DFT results

Calculations on the Ge(GeH3)3-H + H2O2 reaction (Ge–H oxidation, aqueous, Ge cluster model) (3 further explicit waters, etchant at 1 mol/L, one-step oxidation) with ωB97M-V/SMD//B3LYP-D4 (remark: this method missed its lab check; B3LYP-D4 and ωB97M-V disagree, so the saddle may be misplaced; probably too high, as this functional overestimates saddles with a long O-O bond; ωB97M-V's barriers for Ge and SiGe are far above those from measured etch rates) yield a Gibbs free energy barrier at 25 °C (largest rise from the reactants or any preceding minimum) of 152.2 kJ/mol, a log10 of the pseudo-first-order Eyring rate constant per bond in s⁻¹ at 25 °C and 1 mol/L etchant of -13.9 and a log10 k_Eyring (second order, per bond, k in L mol⁻¹ s⁻¹, dilute limit, 25 °C) of -13.9.
Calculations on the decomposition of adsorbed CHNH2 to adsorbed CNH2 and adsorbed H on the nitrogen-terminated (10-11) face of ε-TaN with r2SCAN+rVV10//rev-vdW-DF2 (remark: the same calculation in rev-vdW-DF2 missed its lab check) yield a reaction barrier measured from the adsorbed reactant of 1.01 eV.
Calculations on SiH2Cl2_ads → SiH2Cl_ads + Cl_ads on silicon-terminated TaSi2(10-12) with r2SCAN+rVV10//rev-vdW-DF2 (remark: not checked against measurements) yield a reaction energy with each species adsorbed separately of -0.75 eV.
Calculations on an In atom (bonded to 5 O at 2.07 to 2.24 Å) in amorphous In-Ga-Zn-O (In:Ga:Zn = 2:1:1) (defect-free, quenched sample 6) with r2SCAN with semicore states (remark: such values missed their lab check, which had only other elements; a learned potential made the glass) yield an indium-115 quadrupolar coupling C_Q of 181 MHz.